Computed values

We ran DFT (PBE) on Sn3PbSeS3 (P4/mmm, No. 123) and found that its volumetric mass density is 5.856 g/cm³, its ⟨d_NN⟩ is 2.967 angstrom, its a-axis lattice constant is 5.934 angstrom, its c lattice constant is 5.947 angstrom, its mean separation ⟨d⟩ between lead and its 6 closest neighbors is 2.969 angstrom and its mean separation ⟨d⟩ between tin and its 6 closest neighbors is 2.969 angstrom.
When Sn (tin) (I4/mmm, No. 139) is calculated with DFT (r2SCAN), the volumetric mass density is 5.262 g/cm³, the ⟨d_NN⟩ is 2.835 angstrom, the a-axis lattice constant is 8.027 angstrom, the c lattice constant is 4.651 angstrom and the mean separation ⟨d⟩ between tin and its 4 closest neighbors is 2.851 angstrom. Experiment gives Sn (white tin (β, body-centred tetragonal), I41/amd) a density of 7.3 g/cm³.